Calculated properties

According to DFT-HSE06, tetragonal Zr4Nb4SiGe3 (#107) has a near-Fermi-level density of states (DOS, window half-width ≈ 0.4 eV) of 0.337 states/eV per atom.
According to DFT-r2SCAN, trigonal Sn2ReMoS8 (#156) has a near-Fermi-level density of states (DOS, window half-width ≈ 0.4 eV) of 0.198 states/eV per atom.